r2SCAN run on orthorhombic titanium disilicide (TiSi2) [Fddd, #70], free-standing 1.7 nm thick (001) film, with a the shortest axis and c the longest, 8 atomic layers, with 5.1 O atoms/nm² adsorbed in an ordered layer on the top face, 300 K, current along [100] (remark: not checked against measurements) finished: Sharvin conductance per unit width with E_F shifted by -0.2 eV = 12.3 G₀/nm, Sharvin conductance per unit width with E_F shifted by -0.1 eV = 11.9 G₀/nm, Sharvin conductance per unit width with E_F shifted by +0.1 eV = 10.5 G₀/nm, Sharvin conductance per unit width with E_F shifted by +0.2 eV = 11.0 G₀/nm
PBEsol on rescaled r2SCAN geometries run on PtSi [Pnma], free-standing 0.9 nm thick (010) film, 5 atomic layers, 300 K, current along [100] (remark: not checked against measurements) finished: Sharvin conductance per unit width = 4.59 G₀/nm, ballistic electrical conductance divided by cross-section area = 0.395 ×10¹⁵ S/m², Sharvin conductance per unit area relative to the bulk value = 0.878, fraction of bulk conductivity at the same constant scattering time = 0.577
PBEsol on rescaled r2SCAN geometries run on cubic tantalum (Ta) [Im-3m, #229], free-standing 0.48 nm thick (111) film, 5 atomic layers, 300 K, current along [1-21] (remark: not checked against measurements; functionals differ widely on its moments) finished: Sharvin conductance per unit width with E_F shifted by -0.2 eV = 4.53 G₀/nm, Sharvin conductance per unit width with E_F shifted by -0.1 eV = 4.27 G₀/nm, Sharvin conductance per unit width with E_F shifted by +0.1 eV = 5.21 G₀/nm, Sharvin conductance per unit width with E_F shifted by +0.2 eV = 4.97 G₀/nm
PBEsol + non-self-consistent spin-orbit coupling on rescaled r2SCAN geometries run on cubic molybdenum (Mo) [Im-3m, #229], free-standing 2.37 nm thick (100) film, 15 atomic layers, 300 K, current along [011] (remark: not checked against measurements) finished: Sharvin conductance per unit width = 24.5 G₀/nm, ballistic electrical conductance divided by cross-section area = 0.810 ×10¹⁵ S/m², Sharvin conductance per unit area relative to the bulk value = 0.662, fraction of bulk conductivity at the same constant scattering time = 0.399